DFT results

formula & system & theory & remark & result \\
\hline
Co(NO) adsorbed on Al/Co-terminated CoAl(110) & - & rev-vdW-DF2 & this method missed its lab check & reaction energy to form it from solid cobalt and gaseous NH$_{3}$, H$_{2}$O and H$_{2}$ 2.54 eV \\
TS of the protolysis Al(CH$_{3}$)$_{2}$Cl(g) + N$_{2}$H$_{4}$(g) → Al(NH$_{2}$NH)(CH$_{3}$)Cl(g) + CH$_{4}$(g) & on the singlet potential energy surface & ωB97X-D3(BJ) & - & d(H–C) of the forming bond 1.42 Å; forming-bond H-C Mayer BO 0.45 \\